First-principles data

crystal, case, theory, remark, binding energy relative to the free atom (positive = bound) [eV]
single Rh adatom on α-cristobalite SiO2(101) with 4.9 Si-CH3 per nm², unreacted with the surface, rev-vdW-DF2, the same calculation in r2SCAN+rVV10 missed its lab check; an atom lies within the surface, 1.71
"single Cu adatom on bare Si0.5Ge0.5(100), with buckled dimers (p(2×2))", unreacted with the surface, DFT (PBEsol), the same calculation in r2SCAN+rVV10 missed its lab check, 2.92
Ru adatom on bare InP(110), including any reaction with the surface, r2SCAN+rVV10, "this method missed its lab check; an atom lies within the surface; it reacts with the surface, and a lower structure may well be missing", 4.22
single W adatom on TiN(111) with 1 ML of O occupying the sites of the next N layer, unreacted with the surface, DFT (PBEsol), the same calculation in r2SCAN+rVV10 missed its lab check; an idealized termination, 5.04